According to r2SCAN+D3(BJ), Va_{N}× (next to 1 Nb and 5 Zr) in Zr₅NbCN₅ (P4/mmm) (supercell size: 48 atoms, reference: pure elements) has a formation enthalpy of 3.53 eV.
At the r2SCAN meta-GGA level, Ru_{Ge}× in Ru₄Zn₂GaGe (P4/mmm) (supercell size: 32 atoms, reference: pure elements) shows a formation enthalpy of 1.84 eV.
At the MACE-MPA-0 (machine-learned potential) level, Oᵢ× in Sr₅Ca₂ (C2/m) (in the calcium-rich limit, using a cell of 28 atoms) shows a formation enthalpy of -5.44 eV.
According to r2SCAN meta-GGA, a neutral Mo vacancy (site 2 of 3) in TiMo3Te8 (Pmm2) (24-atom cell, from the pure elements) (remark: doubtful: it includes the strain energy of another functional's geometry) has a formation enthalpy of 3.26 eV.
According to HSE06 hybrid DFT, Va_{C}× (next to 3 Ti and 3 Zr) in Zr₂WTi₂C₅ (R3m) (supercell size: 40 atoms, reference: pure elements) (remark: doubtful: it includes the strain energy of another functional's geometry) has a formation enthalpy of 1.32 eV.
According to r2SCAN meta-GGA, a neutral Ca vacancy in SrCaAg2 (Pmma) (32-atom cell, from the pure elements) has a formation enthalpy of 1.86 eV.
According to PET-OMat-S (machine-learned potential), a neutral N vacancy (site 4 of 6) in Ga4N3As (Pm) (32-atom cell, from the pure elements) has a formation enthalpy of 2.54 eV.
According to r2SCAN+rVV10, Va_{O}× (site 1 of 2) in double perovskite Pb₂CoTeO₆ (C2/m) (supercell size: 30 atoms, reference: pure elements) has a formation enthalpy of 2.83 eV.
According to r2SCAN meta-GGA, a neutral Ge vacancy (site 5 of 5) in SnGe11 (C222) (24-atom cell, Sn-rich) has a formation enthalpy of 2.67 eV.
According to r2SCAN meta-GGA, Al_{Co}× (site 2 of 3) in NbCoAl (Amm2) (supercell size: 36 atoms, reference: pure elements) has a formation enthalpy of 0.00 eV.
According to DFT (PBEsol), Va_{Fe}× in UFeSi (Pnma) (supercell size: 24 atoms, reference: pure elements) has a formation enthalpy of 1.41 eV.
At the DFT (PBEsol) level, Va_{Ga}× (site 2 of 6) in Ga₆NP₅ (P3m1) (supercell size: 48 atoms, reference: pure elements) (remark: doubtful) shows a formation enthalpy of 3.80 eV.
According to HSE06 hybrid DFT, Laᵢ× in La₃Ru₂Zn₉ (C2/m) (supercell size: 28 atoms, reference: pure elements) (remark: doubtful: it includes the strain energy of another functional's geometry) has a formation enthalpy of 2.43 eV.
According to HSE06 hybrid DFT, Mo_{Ti}× in TiMoPd₆ (Pmm2) (supercell size: 32 atoms, reference: pure elements) (remark: doubtful: it includes the strain energy of another functional's geometry) has a formation enthalpy of 2.70 eV.
At the SevenNet-0+D3(BJ) (machine-learned potential) level, Va_{O}× (next to 2 Na and 2 Zn) in KNaZn₃O₄ (Cm) (supercell size: 27 atoms, reference: pure elements) shows a formation enthalpy of 4.15 eV.
According to PET-OMat-S (machine-learned potential), a neutral Si vacancy (site 1 of 7) in Ge2Si7C (R3m) (30-atom cell, from the pure elements) has a formation enthalpy of 2.20 eV.
At the HSE06 hybrid DFT level, a neutral As vacancy (site 1 of 3) in Ga8As3Sb5 (P1) (32-atom cell, from the pure elements) (remark: doubtful: it includes the strain energy of another functional's geometry) shows a formation enthalpy of 3.15 eV.
At the PET-MAD-S 1.6 (machine-learned potential) level, Va_{Rh}× in Nb₂RhAu₂ (Immm) (supercell size: 35 atoms, reference: pure elements) shows a formation enthalpy of 2.98 eV.
According to r2SCAN meta-GGA, Va_{S}× in MgPbSSe (P2/m) (supercell size: 32 atoms, reference: pure elements) has a formation enthalpy of 2.67 eV.
According to DFT (PBEsol), Va_{Au}× in AuCu₃ (I4/mmm) (in the copper-rich limit, using a cell of 32 atoms) has a formation enthalpy of 1.58 eV.
At the DFT (PBEsol) level, a neutral Se vacancy (6-fold site) in La6YSe8 (I4/mmm) (30-atom cell, from the pure elements) shows a formation enthalpy of 4.64 eV.
According to rVV10, Pt_{Sn}× (site 1 of 2) in Sn₄PtSe₁₀ (P-3m1) (supercell size: 45 atoms, reference: pure elements) has a formation enthalpy of -0.41 eV.
At the r2SCAN-L level, a neutral Cu interstitial in Zr2Cu2Si2AsP (P4mm) (32-atom cell, from the pure elements) (remark: doubtful: it includes the strain energy of another functional's geometry) shows a formation enthalpy of 1.47 eV.
At the HSE06 hybrid DFT level, Oᵢ× in MgPt₅Ag₂ (C2/m) (supercell size: 32 atoms, reference: pure elements) (remark: doubtful: it includes the strain energy of another functional's geometry) shows a formation enthalpy of 1.46 eV.